| formula | theory | remark | E_segr vs the same defect in bulk RhAl (<0 = bound) [eV] |
|---|---|---|---|
| diffusion of the pair of substitutional Ru and a vacancy on Rh sites along the Σ5 (310)[001] symmetric tilt grain boundary in CsCl-type RhAl | r2SCAN | not checked against measurements | -0.17 |